First-principles data

At the r²SCAN level, Mn4Rh3Te4 (P-43m) shows a net magnetic moment of 1.55 μB per atom.
At the r²SCAN level, Sc3Rh4Al (R-3m) shows a net magnetic moment of 0.00 μB per atom.
According to r²SCAN, Cu4GeSe4 (R3m) has a net magnetic moment of 0.00 μB per atom.
According to r²SCAN, Sm9Si2As8 (R-3m) (remark: 4f moments left out) has a net magnetic moment of 0.00 μB per atom.
According to r²SCANh, TiGe23N32 (R-3m) has a net magnetic moment of 0.00 μB per atom.
At the r²SCAN level, ordered ZrGe0.5Si0.5Se (Immm) shows a net magnetic moment of 0.00 μB per atom.
According to r²SCAN, BiSbO3 (P21) has a net magnetic moment of 0.00 μB per atom.
At the r²SCAN+rVV10 level, ordered RuTe0.25Se1.75 (R3) shows a net magnetic moment of 0.00 μB per atom.
According to r²SCAN+rVV10, Y5As4Te (Immm) has a net magnetic moment of 0.00 μB per atom.
According to r²SCAN, Hf2MoAl3 (R-3m) has a net magnetic moment of 0.00 μB per atom.
According to r²SCAN+rVV10, YAu3Te3 (R-3) has a net magnetic moment of 0.00 μB per atom.
According to r²SCAN, La3IrIn5 (P-62m) has a net magnetic moment of 0.00 μB per atom.
At the optB86b-vdW level, PbBi2O4 (P-4) shows a net magnetic moment of 0.00 μB per atom.
At the r²SCAN+rVV10 level, Fr2AgVSe4 (Fddd) shows a net magnetic moment of 0.00 μB per atom.
At the r²SCAN+rVV10 level, Rh2Si3Te3 (Pc) shows a net magnetic moment of 0.00 μB per atom.
At the r²SCAN+rVV10 level, Sn(OH)F3 (P21/m) shows a net magnetic moment of 0.00 μB per atom.
At the r²SCAN level, Tb5NiBi2 (Pnma) (remark: 4f moments left out) shows a net magnetic moment of 0.13 μB per atom.
According to r²SCAN, Ca5Pt2Ge2 (Cmce) has a net magnetic moment of 0.00 μB per atom.
According to r²SCAN, Y18O18(CN2)6Te2Se (P-31m) has a net magnetic moment of 0.00 μB per atom.
According to r²SCAN+rVV10, NaSrP (P-62m) has a net magnetic moment of 0.00 μB per atom.
At the r²SCAN level, NbRh3Pd2 (R3m) shows a net magnetic moment of 0.00 μB per atom.
At the r²SCAN level, Sc3Hf2Sn3 (Cmcm) shows a net magnetic moment of 0.00 μB per atom.
According to r²SCAN+D4, Fr3SbTe3 (R3m) has a net magnetic moment of 0.00 μB per atom.
According to r²SCAN, AuPS (Pnma) has a net magnetic moment of 0.00 μB per atom.
At the r²SCAN level, Rb3Ta2As4O12I (P21/c) shows a net magnetic moment of 0.00 μB per atom.
According to r²SCAN, Y4Ga2SiSb (Cmcm) (remark: the magnetic order is undecided) has a net magnetic moment of 0.08 μB per atom.
According to r²SCAN, Ga2Sn2S5 (Pna21) has a net magnetic moment of 0.00 μB per atom.
According to r²SCAN, Sm2Ta2O7Cl2 (C2/m) (remark: 4f moments left out) has a net magnetic moment of 0.00 μB per atom.
At the HSE level, La3ThW6O24 (P1) shows a net magnetic moment of 0.00 μB per atom.
According to r²SCANh, Zn7AuTa16O48 (C2/m) (remark: the magnetic order is undecided) has a net magnetic moment of 0.01 μB per atom.
According to r²SCAN+U, Ti2TcO6 (P42/mnm) has a net magnetic moment of 0.00 μB per atom.
According to r²SCAN, TiTa2Sn (P4/nmm) has a net magnetic moment of 0.00 μB per atom.